DFT results

formula  symmetry  method  formation energy [eV per atom]
CdCu2O3  Pmmn  HSE06 hybrid DFT  -0.60